Computed values

HSE06 run on Sn2RhCo3Sc2 in Fmmm, No. 69 finished: computed VBM–CBM gap = 0.00 eV